First-principles data

A substitutional sodium impurity at the indium site in NaCl-type indium(III) arsenide (sublattice concentration 1/16) was studied in DFT-r2SCAN, where its density of states within about 0.4 eV of the Fermi level equals 0.521 states/eV per atom. A neutral nitrogen monovacancy (site 2 of 5) in Nb5WCN5 in Cm, #8 (periodic cell with 36 atoms) was studied in DFT-r2SCAN, where its density of states within about 0.4 eV of the Fermi level equals 0.240 states/eV per atom. Within DFT-r2SCAN, a neutral Rh vacancy (11-fold site) in HfRh6SiP3 in P-6 (33-atom cell) is found to have a density of states within about 0.4 eV of the Fermi level of 0.437 states/eV per atom. A neutral platinum monovacancy (next to 11 Pt and 1 Te) in Pt8Te in I4/mmm, #139 (periodic cell with 27 atoms) was studied in DFT (LDA), where its density of states within about 0.4 eV of the Fermi level equals 0.957 states/eV per atom. A substitutional silicon impurity at the arsenic site (site 1 of 2) in ordered Ca4As2.5P0.5 in I-4, #82 (sublattice concentration 1/10) was studied in DFT-PBEsol, where its density of states within about 0.4 eV of the Fermi level equals 0.507 states/eV per atom. A substitutional tin impurity at the vanadium site in V2NAs in P63/mmc, #194 (sublattice concentration 1/16) was studied in r2SCAN+D3(BJ), where its density of states within about 0.4 eV of the Fermi level equals 0.752 states/eV per atom. A substitutional gallium impurity at the indium site in Ti5In2 in C2/m, #12 (sublattice concentration 1/8) was studied in r2SCAN+D3(BJ)+SOC, where its density of states within about 0.4 eV of the Fermi level equals 1.011 states/eV per atom. Within GFN1-xTB (tight binding), Nb2WSeS5 in Cm, #8 is found to have a density of states within about 0.4 eV of the Fermi level of 0.679 states/eV per atom. A substitutional lead impurity at the palladium site in PdNiGe in P4/nmm, #129 (sublattice concentration 1/8) was studied in DFT-r2SCAN, where its density of states within about 0.4 eV of the Fermi level equals 0.390 states/eV per atom. A neutral Sn-on-Se antisite (site 2 of 2) in La4SnSbSe2 in P2/m (32-atom cell) was studied in DFT-HSE06, where its density of states within about 0.4 eV of the Fermi level equals 0.243 states/eV per atom. Within DFT-HSE06, a substitutional selenium impurity at the sulfur site (site 1 of 4) in TiMo2TaS8 in P-6m2, #187 (12.5% Se doping) is found to have a density of states within about 0.4 eV of the Fermi level of 0.206 states/eV per atom. A substitutional zinc impurity at the aluminum site (11-fold site) in ZrPdAl5 in P4/mmm, #123 (sublattice concentration 1/20) was studied in DFT-HSE06, where its density of states within about 0.4 eV of the Fermi level equals 0.299 states/eV per atom.